Calculated properties

NbVN2 (Pmm2), -0.8% biaxial strain in the (001) plane by DFT-PBE -> frequency of the lowest Γ-point optical mode (negative values denote imaginary frequencies) 255.2 cm-1
wurtzite SiGe (P63mc), +1.6% biaxial strain in the (10-10) plane by Tersoff (force field) -> frequency of the lowest Γ-point optical mode (negative values denote imaginary frequencies) 126.7 cm-1